Calculated properties

* monoclinic ZrO2 (P21/c), Os on Zr's site, charge 0, spin 1, about C1 symmetry, nucleus: Zr with 7 O at 2.04 to 2.31 Å, 3.41 Å from the atom with the most spin: hybrid DFT (HSE06) (remark: hardly checked against measurements for such a metal; the isotropic part lacks core polarization) b(⁹¹Zr) (axial hf coupling, A∥ = a + 2b) -0.57 MHz
* HfO4Zr (#7), tantalum-silicon pair (Ta_Hf–Si_Hf), polar orthorhombic phase, Hf and Zr in alternate (001) planes, charge 0, spin 1/2, about C1 symmetry, nucleus: Zr with 7 O at 2.06 to 2.26 Å, 3.35 Å from the atom with the most spin: PBEsol on HSE06 geometries (remark: hardly checked against measurements for such a metal; this charge is never the stable one; the isotropic part lacks core polarization) b(⁹¹Zr) (axial hf coupling, A∥ = a + 2b) -1.21 MHz